Simulation summary

compound & space group & experiment & theory & ρ [g/cc] & energy relative to the most stable decomposition products [meV/atom] & cohesive energy per atom [eV atom⁻¹] & density of states at the Fermi level [per eV per atom] \\
\hline
Mo3S4 & R-3 & density 5.2 g/cm³ (X-ray density from lattice parameters) & DFT (r2SCAN) & 5.11 & 51 & 4.89 & 0.57 \\
Mo2Be3B2 & C2/m & - & DFT (r2SCAN) & 6.11 & 7 & 5.35 & 0.25 \\